First-principles data

r²SCAN gives CoRhSb2 (P-3m1) a calculated band gap of 0.00 eV.
HSE predicts that triclinic C₁₀H₉N₃O₃ (#2) has a calculated band gap of 4.01 eV.